Simulation summary

crystal, symmetry, system, functional, atomic volume [Å3/atom]
AlBP2, No. 115, at 12 GPa, PET-MAD-S 1.6 (machine-learned potential), 14
Bi2CaPt, No. 187, -, r2SCAN, 29